First-principles data

Q: What does TPSS give for the (11-20) surface of Sn2GeSeTe2 (space group P3m1) (4.3 Å film)?
A: The ionisation energy is 4.74 eV.

Task: estimate the r2SCAN+D3(BJ) result for a 2D sheet of ordered GaTe0.5Se0.5 (space group Cm) (2-layer slab) (remark: doubtful).
Answer: ionisation energy 5.27 eV

Q: What does LDA+SOC give for a 2D sheet of TaSeSI2?
A: The ionisation energy is 5.15 eV.

Q: What does HSE06@PBE give for the (001) surface of monoclinic ZrO2 (space group P21/c) (8.0 Å film)?
A: The ionisation energy is 8.36 eV.

Measurements on the (110) surface of AlSb (F-43m) find an ionisation energy of 5.22 eV (single crystal, (110) face, 2e+17 carriers per cm³, 300 K, p-type, photoemission threshold).
Q: What does DFT-PBEsol give for the (110) surface of AlSb (space group F-43m) (13.1 Å film)?
A: The ionisation energy is 4.85 eV.

Q: What does DFT-PBEsol give for the (001) surface of GdScO3 (space group Pnma) (8.2 Å film)?
A: The ionisation energy is 5.77 eV.

Q: What does WC give for the (100) face of argutite (germania) (slab thickness = 8.9 Å)?
A: The ionisation energy is 8.37 eV.

Q: What does DFT-PBEsol give for ordered Hf0.5Zr0.5O2(100) (space group Pmmn) (slab thickness = 3.6 Å)?
A: The ionisation energy is 6.13 eV.

Task: estimate the HSE06@PBE result for a sheet of BiInSe3 (space group R3m) (3 layers) (remark: doubtful).
Answer: ionisation energy 5.30 eV

In the lab, In2O3 (Ia-3) shows an ionisation energy of 8.15 eV.
Q: What does revPBE give for corundum-type indium(III) oxide(0001) (slab thickness = 14.6 Å)?
A: The ionisation energy is 6.24 eV.

Q: What does DFT (LDA) give for a (001)-oriented film of stannic oxide (~8 Å thick)?
A: The ionisation energy is 6.79 eV.

Task: estimate the PBEsol+U result for the (001) surface of WTiO4 (space group P21/c) (9.9 Å film).
Answer: ionisation energy 4.96 eV